Simulation summary

With DFT (r2SCAN), we obtain for La₈IrAg₂ (C2/m) a ⟨V_Bader⟩(La) of 29.4 Å³, a ⟨V_Bader⟩(Ir) of 36.2 Å³ and a ⟨V_Bader⟩(Ag) of 34.7 Å³.